Computed values

Calculations on I_i in orthorhombic TiSi in Pnma, #62 (alternative low-energy site, I kicks out a host Si atom and occupies its site, coordinated by 7 Ti and 3 Si, 0.24 Å from the nearest ideal Si position, with host Si displaced off-lattice) with r²SCAN yield an I Bader charge of -1.02 e and an iodine atomic volume V from Bader partitioning of 23.6 Å3. Calculations on an I atom (bonded to Hf, and to 2 Zr of the surface) of intact adsorbed HfI4 on clean m-ZrO2(-111) (surface coverage 0.75 nm⁻²) with r2SCAN on r2SCAN+rVV10 geometries yield a ground-state QTAIM charge of I of -0.59 e, a Bader charge on I in the core-hole state, including the charge of the hole of 0.05 e and an increase in the adsorbate's Bader electron population with the core hole (an overestimate of the charge transfer) of 0.22.